compound & symmetry & case & experimental value & functional & ionization potential [eV] \\
\hline
CuPt-type In0.5Al0.5P(11-20) surface & - & 6.0 Å thick film & - & HSE03 & 5.8 \\
HfSSe & P-3m1 & sheet, 2 layers & - & DFT-LDA & 5.8 \\
rutile SnO2(001) surface & - & 8.1 Å thick film & SnO2 (P42/mnm): ionisation energy 8.6 eV & DFT (PBE) & 6.4 \\
rhombohedral ordered Ga0.6Al0.4As0.4Sb0.6(11-20) surface & R3m & 6.4 Å thick film & - & DFT (PBE) & 4.9 \\